First-principles data

formula; symmetry; case; method; remark; result
amorphous In-Ga mixed oxide with a molar In-to-Ga ratio of 1:5; -; "O atom (bonded to 3 Ga; 3.43 Å from the defect) at an O vacancy holding two H (charge 0; as two H on metals; the missing O was bonded to 1 In and 3 Ga; nearest metals Ga at 2.1 Å, Ga at 2.1 Å, In at 2.3 Å, Ga at 2.8 Å and In at 3.5 Å)"; DFT-r2SCAN; "not checked against measurements; a learned potential made the glass; with the core hole its sign may differ"; "initial-state ΔBE(O 1s) vs. the O mean in the defect-free film -0.73 eV; initial-state chemical shift of the O 1s XPS binding energy from the same atom's defect-free value -0.04 eV"
6-atom antimony nucleus on α-cristobalite SiO2(101) bearing 4.9 single (non-geminal) silanols per nm²; -; lowest-energy geometry found, no chemical reaction with the support; r2SCAN+rVV10; this method missed its lab check; "binding energy per atom relative to isolated adatoms (positive = bound) 2.14 eV; detachment energy of one atom to an isolated adatom 2.53 eV; per-atom atomisation energy of the adsorbed cluster into gas-phase atoms, leaving the clean slab 2.33 eV; E_4 + E_2 − E_N (adsorbed clusters, N the total number of atoms) 1.20 eV; E_3 + E_3 − E_N (adsorbed clusters, N the total number of atoms) 2.56 eV"
substitutional B on Si sites at the CoSi(001)/TiN(111) interface (B20 CoSi, Ti-terminated TiN); -; most stable site, solute coverage 1 atom per 1.15 nm², 6:15 coincidence cell, 0° rotation, TiN strained 1.5% and -2.4%; DFT-r2SCAN; "an idealized interface, with no sites tried inside the TiN; the host has moments that may be an artifact; the interface was relaxed in a higher electronic state"; "nearest Co neighbour distance from the B solute 1.98 Å; nearest Si neighbour distance from the B solute 2.30 Å; nearest Ti neighbour distance from the B solute 2.37 Å; q_Bader of the B solute -0.45 e; Hirshfeld magnetic moment on the B solute atom 0.00 Bohr magnetons; Voronoi polyhedral volume of the B solute atom 9.4 Å3"
In-Ga-Zn oxide (amorphous, 1:4:1 metal atomic ratio); -; "O atom (bonded to 2 In and 1 Ga; 2.58 Å from the defect) at an O vacancy holding one H (charge +1; as H on metal; the missing O was bonded to 1 In and 2 Ga; nearest metals Ga at 1.7 Å, Ga at 1.9 Å, In at 2.2 Å, Ga at 3.4 Å and In at 3.4 Å)"; HSE06 on r2SCAN geometries; "such values missed their lab check; a learned potential made the glass"; C_Q (e²qQ/h) of ¹⁷O 5.54 MHz
In-Ga-Zn oxide (amorphous, 5:1:3 metal atomic ratio); -; "O atom (of a hydroxyl; neighbours Zn at 2.00 Å (which has 3 O), Zn at 2.11 Å (4 O), Zn at 2.16 Å (5 O); H at 0.991 Å; 0.99 Å from the defect) at interstitial H (charge -1; as a hydroxyl; nearest metals Zn at 2.3 Å, Zn at 2.6 Å, Zn at 2.6 Å, In at 2.7 Å and Ga at 3.0 Å)"; HSE06 on r2SCAN geometries; "such values missed their lab check; a learned potential made the glass; it may ionize in a larger cell; metals trap two of the electrons, and in HSE06 such forms are almost never as stable as charge +1"; "C_Q (e²qQ/h) of ¹⁷O -4.70 MHz; quadrupolar asymmetry parameter η_Q 0.29"
H⁻ + IO⁺ ion-pair channel of gas-phase HOI under electron impact; -; -; PBE0-D3(BJ)//ωB97X-D3(BJ); not checked against measurements; thermochemical threshold E_th(0 K) 13.13 eV
reaction Rh(hfac)* + O* → Rh(CF3C(O)CC(CF3)O)* + OH* on Rh(111); -; hfac: hexafluoroacetylacetonate; rev-vdW-DF2; this method puts whole depositions too far uphill; energy of reaction with all species adsorbed separately 0.21 eV
the gas-phase reaction Sn(tBu)Cl3 → SnHCl3 + Me2C=CH2; -; -; transition-state theory on PBE0-D3(BJ); not checked against measurements; "log10 k∞ (s⁻¹) at 200 °C -21.1; log10 k∞ (s⁻¹) at 300 °C -15.1; log10 k∞ (s⁻¹) at 400 °C -10.8"
β-Si3N4; P63/m; Mn on Si's site, charge +1, spin 1, about Cs symmetry, nucleus: Si with 4 N at 1.72 to 1.77 Å, 3.11 Å from the atom with the most spin, mean of 2 alike; PBEsol on HSE06 geometries; the isotropic part lacks core polarization; "isotropic ²⁹Si hyperfine parameter A_iso -7.62 MHz; axial component b of the ²⁹Si hyperfine tensor (A∥ = a + 2b) -1.05 MHz"
adsorbed S adatom on a free-standing single puckered layer of SnS; -; -; DFT-HSE06; not checked against measurements; "neutral-defect formation energy with μ_S from α-S 0.28 eV; formation energy in charge state 0 with the chemical potentials at the Sn-rich limit 1.09 eV; formation energy in charge state 0 with the chemical potentials at the S-rich limit 0.28 eV"
dissociation of adsorbed cyclo[C(CH(CH3)2)CHCC(CH3)(O)CHCH] into cyclo[C(CH(CH2)(CH3))CHCC(CH3)(O)CHCH]* and H* on Ru(10-15); -; -; optB88-vdW//rev-vdW-DF2; the same calculation in rev-vdW-DF2 missed its lab check; forward activation barrier from the adsorbed reactant 0.42 eV
rutile SnO2; P4_2/mnm; Li_Sn defect, charge state -3, free-carrier scattering neglected, defect concentration 1 × 10²⁰ cm⁻³; r2SCAN + T-matrix and Boltzmann transport; this method missed its lab check on dopants that give free carriers; "avg. phonon-defect scattering rate (ΔM only, f = 1.5 THz) 0.61 ns⁻¹; avg. phonon-defect scattering rate (ΔM only, f = 2 THz) 1.9 ns⁻¹; avg. phonon-defect scattering rate (ΔM only, f = 3 THz) 9.5 ns⁻¹; avg. phonon-defect scattering rate (ΔM only, f = 4 THz) 30 ns⁻¹; avg. phonon-defect scattering rate (ΔM only, f = 6 THz) 64 ns⁻¹; avg. phonon-defect scattering rate (ΔM only, f = 8 THz) 38 ns⁻¹"
the gas-phase reaction AlCl3(PH3) → AlCl3 + PH3; -; -; PBE0-D3(BJ); -; "initial-state Al-P bond length for the ligand that is lost 2.474 Å; total Wiberg-Mayer bond order to the leaving ligand 0.53; relaxed stretching force constant of the bond being broken 79 N/m; sum of Bader atomic charges over the leaving ligand in the reactant 0.05 e; electronic dissociation energy to frozen fragments 124 kJ mol⁻¹"
antiparallel bilayer of InSe in AbbA CbbC stacking; -; stacking listed bottom to top, anions in uppercase; r2SCAN+rVV10; not checked against measurements; "VBM relative to the vacuum level above (at 0.15 of the way from Γ to K) -5.928 eV; wavefunction weight on layer 1 from the bottom at the valence band edge E_v 50 %; wavefunction weight on layer 2 from the bottom at the valence band edge E_v 50 %; conduction band edge at Γ with respect to the vacuum level above the slab -4.421 eV; fraction of the CBM state localized on layer 1 from the bottom 50 %; fraction of the CBM state localized on layer 2 from the bottom 50 %"
NMe3 adsorbed on bare cubic TaN(100), distorted; -; intact molecule, surface coverage 0.65 nm^-2; r2SCAN+rVV10; "the thin slab distorts; the surface is metastable, as it has a lower form"; "slab deformation energy 0.16 eV; adsorbate contribution to the deformation energy 0.06 eV; interaction energy of the deformed adsorbate and surface -1.66 eV; non-local van der Waals contribution to the adsorption energy -0.47 eV"
CSL Σ3 symmetric tilt grain boundary on (112), tilt axis [1-10], in fcc Ir; -; -; DFT-r2SCAN; -; r_max of interstitial sites (site centre to nearest nucleus) 2.07 Å
ScHCl; R-3m; r2SCAN structure; r2SCAN + Boltzmann transport with a constant relaxation time; "this method missed its lab check on Hall coefficients for a constant mean free path; without dispersion, so weakly bound layers or chains may lie too far apart; a component's sign depends on the scattering that is assumed; so anisotropic that a polycrystal's value can lie far from the mean; numerically unsure, as it hardly conducts in one direction"; "ordinary low-field Hall coefficient R_H for B ∥ a at 295 K (negative for electrons) -36.8 ×10⁻¹⁰ m³/C; R_H (ordinary, B → 0, B ∥ c, T = 295 K, negative if electron-like) 32.8 ×10⁻¹⁰ m³/C; ordinary ⟨R_H⟩ (295 K, B → 0, orientation average) -13.6 ×10⁻¹⁰ m³/C"
α-Al2O3; -; C_O-Cu_i, charge -1, C1 symmetry, local vibrational mode: the 2nd highest of 2; HSE06 at r2SCAN's lattice; its lab check passed, but had no case like this; harmonic wavenumber 941 1/cm
the gas-phase dissociative ionization e⁻ + MnO(OH)2 → MnO(OH)⁺ + OH + 2 e⁻; -; -; B2GP-PLYP-D3(BJ)//ωB97X-D3(BJ); "not checked against measurements; spin-contaminated"; thermochemical threshold E_th(0 K) 12.32 eV
the product complex of the gas-phase abstraction InF3 + SiCl3 → InF2 + SiCl3F; -; doublet; PW6B95-D3(BJ)//ωB97X-D3(BJ); not checked against measurements; H_rel (298 K, separated reactants as zero) -241.7 kJ mol⁻¹
p(2×1)-O/Mo(110) (0.5 ML, threefold hollow); -; C atom (bonded to 2 H and 2 C) of intact adsorbed EtCOOH, θ = 0.89 nm⁻²; r2SCAN ΔSCF on r2SCAN+rVV10 geometries; not checked against measurements; "core-level C 1s binding-energy shift (relative to C bonded to 2 H and 2 C in gaseous EtCOOH, after adding the adsorbate-free surface's work function) -0.51 eV; initial-state part of the C 1s shift (relative to C bonded to 2 H and 2 C in gaseous EtCOOH, after adding the adsorbate-free surface's work function) 1.32 eV; final-state (screening) part of the C 1s shift (relative to C bonded to 2 H and 2 C in gaseous EtCOOH, after adding the adsorbate-free surface's work function) -1.83 eV"
bare Cu(111) slab; -; "reaction SiH3(NiPr2) → SiH2(NiPr2)* + H* (SiH3(NiPr2) = (diisopropylamino)silane) at a full inhibitor layer of butanethiol (bound by BuSH → C4H9S* + ½ H2; 6.1 per nm²), less one molecule per cell,, cell footprint 1.48 nm², gas pressure set to 10 Pa"; transition-state theory on r2SCAN+rVV10; "not checked against measurements; assumes that the H is carried off; with estimated vibrations"; "lg(r_net / s⁻¹) per site, competing pathways excluded, T = 150 °C -15.4; lg(r_net / s⁻¹) per site, competing pathways excluded, T = 250 °C -12.7; lg(r_net / s⁻¹) per site, competing pathways excluded, T = 350 °C -10.8"
gaseous AsH3; -; name: arsine; ωB97M-V//ωB97X-D3(BJ); -; cation relaxation energy (E_relaxed − E_neutral geometry) -0.69 eV
reaction Mo(N(CH3)2)2* → Mo(N(CH3)2)* + N(CH3)2* on Si-terminated hexagonal MoSi2(10-11); -; -; harmonic transition-state theory on RPBE//rev-vdW-DF2; only an estimate, as no saddle converged; "log10(k_f/s⁻¹) at 200 °C 10.6; log10(k_f/s⁻¹) at 300 °C 11.0; log10(k_f/s⁻¹) at 400 °C 11.3; log10 of the backward rate constant in site⁻¹ s⁻¹ at 300 °C and unit coverages 5.7"